Simulation summary

Ti3Mo4 [I4/mmm] by HSE06 => lowest optical phonon at the zone centre (negative if imaginary) 81.34 cm⁻¹